Calculated properties

SrLaFeO4 [P4/mmm] was studied in r2SCAN+U, where its magnetic moment equals 0.00 μB per atom. Within G0W0 with the Bethe-Salpeter equation (from r2SCAN), Ca2P2S6 [P2_1/c] is found to have a calculated optical gap by G0W0 and the Bethe-Salpeter equation of 4.41 eV, an energy of the lowest direct exciton by G0W0 and the Bethe-Salpeter equation of 4.45 eV and a calculated binding energy of the exciton that the optical gap counts of 0.52 eV. Within DFT-PBE, CsFe2F7 [P4/mmm] is found to have a formation energy of -2.35 eV per atom. Within DFT-r2SCAN, Cs2Te3 [Cmc2_1] is found to have a calculated band gap of 0.77 eV.